Computed values

We ran r2SCAN on BaPdP2O8 (R-3) and found that its Ba 5p electron count per atom (filled states) is 6.0, its occupied Ba 5p band centre relative to the VBM is -10.23 eV, its Pd 4d electron count per atom (filled states) is 7.8, its occupied Pd 4d band centre relative to the VBM is -3.54 eV, its P 3p electron count per atom (filled states) is 1.1 and its occupied P 3p band centre relative to the VBM is -4.98 eV.
When Zn2Ni3B (C2/m) is calculated with r2SCAN, the Ni 3d electron count per atom (filled states) is 8.9, the centre of gravity of the occupied Ni 3d states with respect to the Fermi energy is -2.26 eV, the Zn 3d electron count per atom (filled states) is 10, the centre of gravity of the occupied Zn 3d states with respect to the Fermi energy is -7.65 eV, the B 2p electron count per atom (filled states) is 2.8 and the centre of gravity of the occupied B 2p states with respect to the Fermi energy is -4.97 eV.
We ran r2SCAN on Ni2La3Ge3 (Cmcm) and found that its La 5d electron count per atom (filled states) is 2.1, its centre of gravity of the occupied La 5d states with respect to the Fermi energy is -2.22 eV, its La 4f electron count per atom (filled states) is 0.2, its centre of gravity of the occupied La 4f states with respect to the Fermi energy is -1.36 eV, its Ni 3d electron count per atom (filled states) is 8.9 and its centre of gravity of the occupied Ni 3d states with respect to the Fermi energy is -1.67 eV.
We ran r²SCAN+rVV10 on Sr4GeI4 (C2/m) and found that its Ge 4s electron count per atom (filled states) is 1.7, its occupied Ge 4s band centre relative to the VBM is -7.08 eV, its Ge 4p electron count per atom (filled states) is 4.6, its occupied Ge 4p band centre relative to the VBM is -0.71 eV, its I 5p electron count per atom (filled states) is 5.7 and its occupied I 5p band centre relative to the VBM is -4.49 eV.
We ran r²SCAN+U on TlBaVF6 (P3m1) and found that its Tl 6s electron count per atom (filled states) is 1.9, its occupied Tl 6s band centre relative to the VBM is -3.23 eV, its Tl 6p electron count per atom (filled states) is 0.4, its occupied Tl 6p band centre relative to the VBM is -5.04 eV, its Ba 5p electron count per atom (filled states) is 5.9 and its occupied Ba 5p band centre relative to the VBM is -11.90 eV.
When GaZnCuMg3Y3 (P-6) is calculated with r2SCAN, the Ga 4s electron count per atom (filled states) is 1.3, the centre of gravity of the occupied Ga 4s states with respect to the Fermi energy is -6.11 eV, the Ga 4p electron count per atom (filled states) is 3.1 and the centre of gravity of the occupied Ga 4p states with respect to the Fermi energy is -1.50 eV.
When (H3O)Br·3H2O (P21) is calculated with r²SCAN+rVV10, the O 2p electron count per atom (filled states) is 5.0, the occupied O 2p band centre relative to the VBM is -4.75 eV, the H 1s electron count per atom (filled states) is 0.4, the occupied H 1s band centre relative to the VBM is -7.49 eV, the Br 4p electron count per atom (filled states) is 5.6 and the occupied Br 4p band centre relative to the VBM is -0.57 eV.
When V3GeC2 (P63/mmc) is calculated with r2SCAN, the V 3d electron count per atom (filled states) is 3.9, the centre of gravity of the occupied V 3d states with respect to the Fermi energy is -3.16 eV, the Ge 4s electron count per atom (filled states) is 1.5, the centre of gravity of the occupied Ge 4s states with respect to the Fermi energy is -9.22 eV, the Ge 4p electron count per atom (filled states) is 2.8 and the centre of gravity of the occupied Ge 4p states with respect to the Fermi energy is -4.09 eV.